First-principles data

| crystal | symmetry | theory | calculated band gap [eV] |
|---|---|---|---|
| Cr5Nb | #65 | HSE06 | 0.00 |
| C10H14FeN4O12 | #2 | rVV10 | 0.39 |